Computed values

Formula & Space group & System & Functional & Relative energy of the half-Heusler phase [meV/atom] \\
\hline
ThPH & P6$_{3}$/mmc & type: half-Heusler & LDA & 188 \\
NaHgAs & P4/nmm & - & r2SCAN & -61 \\
NaRaP & Pnma & - & r2SCAN & 59 \\